First-principles data

Within GGA-PBE, HfNi2Si2 (I4/mmm, no. 139) (+2% (001) biaxial strain, out-of-plane dimension fixed) is found to have a calculated band gap of 0.0 eV.